Computed values

formula  system  functional  remark  mean bond distance of the stretching bonds [Å]  Cartesian harmonic force constant k coupling the two atoms along their bond [eV/Å²]
otherwise H-covered Si(001)-2×1, with its top layer of Ge  band of the antisymmetric B-H stretch of BH2 bonded to two Ge (one mode per cell) at the reacting site after the step B2H6(g) → BH3* + BH3(g) (at the two atoms of one dimer (bare Ge and bare Ge)), A_cell = 2.4 nm²  r²SCAN+rVV10  the product may have lower forms  1.196  21.6